Computed values

Ni1 Ru1 Si2 [P2₁, #4], biaxially strained by +0.8% in the (100) plane by PET-OMat-S (machine-learned potential) => lowest optical phonon at the zone centre (negative if imaginary) 128.8 cm⁻¹
filled skutterudite LaFe₄Sb₁₂, biaxially strained by +0.75% in the (111) plane by PW91 => density of states within about 0.4 eV of the Fermi level 0.360 states/eV per atom
Ti1 W1 Zn6 [P4/mmm, #123], biaxially strained by +2% in the (001) plane by PET-OMat-S (machine-learned potential) => energy relative to the unstrained cell 6.419 meV/atom, mean in-plane stress, positive in tension 3.453 GPa
Ca2Mg2OF6 [Pmmn], -2% biaxial strain in the (001) plane by PBE+D3(BJ) => computed smallest direct gap 4.876 eV
ordered CdSnS₀.₅Se₁.₅ [R3m, #160], biaxially strained by +1% in the (101̄0) plane by PET-MAD-S 1.6 (machine-learned potential) => energy relative to the unstrained cell 1.475 meV/atom, mean in-plane stress, positive in tension 0.910 GPa
La1 O8 Si2 Ta1 [I4̄m2, #119] by DFT-PBE (remark: doubtful) => hole mass (harmonic mean over directions) 1.413 m_e
O3-type sodium thiochromite, biaxially strained by -1% in the (0001) plane by MACE-MPA-0 (machine-learned potential) => energy relative to the unstrained cell 1.900 meV/atom, mean in-plane stress, positive in tension -1.680 GPa
diantimony trisulfide, freestanding sheet, biaxial strain ε_∥ = +0.8% by HSE06@PBE => computed band gap 1.89 eV
strontium tin oxide [Imma, #74] by r2SCAN+D3(BJ) (remark: doubtful: it includes the strain energy of another functional's geometry) => energy of formation -2.58 eV per atom
Al1 As1 V6 [Pm3̄, #200] by DFT (LDA) => density of states within about 0.2 eV of the Fermi level 1.504 states/eV per atom
Ag9 Bi1 In1 Sn1 [P3m1, #156] by PET-OMAD-S (machine-learned potential) => volume 18.5 Å³ per atom
ordered W₀.₅Mo₀.₅N [P3m1, #156], biaxially strained by +3% in the (0001) plane by DFT-r2SCAN => strain normal to the (0001) plane -1.782 %